Computed values

At the ωB97M-V/SMD//B3LYP-D4 level, the second intermediate in the aqueous cleavage of the Ge-Ge bond of Ge(OH)3-GeH3 (a cluster model of germanium) by HF with H3O⁺ (3 further explicit waters, etchant at 1 mol/L, its parts already together, associative path; at this point: with the bond broken and a new group on the center) shows a net atomic charge of the germanium centre from intrinsic atomic orbitals of 1.86 e, an IAO charge on the leaving Ge of -0.34 e and a Wiberg bond index of the newly formed Ge–F bond of 0.65.